First-principles data

Fe(CH6N4S)2(SCN)2 (space group P-1) by r2SCAN+rVV10 → shear modulus G 10 GPa, Young modulus 27 GPa
LiMgPdSb (space group F-43m) by DFT-PBEsol → shear modulus G 26 GPa, Young modulus 70 GPa
BaBePO4F (space group Cc) by DFT-r2SCAN → shear modulus G 42 GPa, Young modulus 106 GPa
Zn5Y2Si (space group Cmcm) by r2SCAN+rVV10 → shear modulus G 61 GPa, Young modulus 151 GPa
In16SiAs15 (space group I-43m) by r2SCAN+rVV10 → shear modulus G 25 GPa, Young modulus 65 GPa
Fe7Si4O16 (space group P21/c) by r2SCAN+U → shear modulus G 61 GPa, Young modulus 160 GPa
Ta2La3P2N4 (space group I4/mmm) by DFT-r2SCAN → shear modulus G 78 GPa, Young modulus 196 GPa
La2P4O13 (space group C2221) by DFT-r2SCAN → shear modulus G 23 GPa, Young modulus 63 GPa
Re2MoSe4 (space group P1) by r2SCAN+rVV10 → shear modulus G 37 GPa, Young modulus 91 GPa
Hf5ScN6 (space group C2/m) by DFT (LDA) → shear modulus G 182 GPa, Young modulus 452 GPa
Y4C5 (space group Pmc21) by DFT-r2SCAN → shear modulus G 61 GPa, Young modulus 154 GPa
Fe3Mn13 (space group Amm2) by DFT-r2SCAN → shear modulus G 55 GPa, Young modulus 137 GPa
MoYO3 (space group Pnma) by DFT-r2SCAN → shear modulus G 72 GPa, Young modulus 191 GPa
ZrTiN2 (space group R-3m) by DFT-r2SCAN → shear modulus G 167 GPa, Young modulus 415 GPa
RhTi9Sc8B36 (space group R-3m) by DFT-PBEsol → shear modulus G 232 GPa, Young modulus 523 GPa
Ga4Zn7Y3 (space group C2/m) by DFT-r2SCAN → shear modulus G 57 GPa, Young modulus 141 GPa
Ag5PtCa6 (space group Cmmm) by DFT-r2SCAN → shear modulus G 17 GPa, Young modulus 44 GPa
In3AgZr4 (space group I4/mmm) by DFT-r2SCAN → shear modulus G 40 GPa, Young modulus 105 GPa
ZnIr2Ta (space group I4/mmm) by DFT-r2SCAN → shear modulus G 114 GPa, Young modulus 300 GPa
CuGeAs2 (space group I-42d) by r2SCAN+rVV10 → shear modulus G 19 GPa, Young modulus 52 GPa
Sc5Sb3 (space group P63/mcm) by DFT-r2SCAN → shear modulus G 48 GPa, Young modulus 119 GPa
Hf8CN4 (space group R-3m) by DFT-r2SCAN → shear modulus G 104 GPa, Young modulus 267 GPa
Ag2HgSnTeSe3 (space group P1) by DFT-r2SCAN → shear modulus G 12 GPa, Young modulus 34 GPa
Zr2Se (space group Pnnm) by r2SCAN+rVV10 → shear modulus G 62 GPa, Young modulus 161 GPa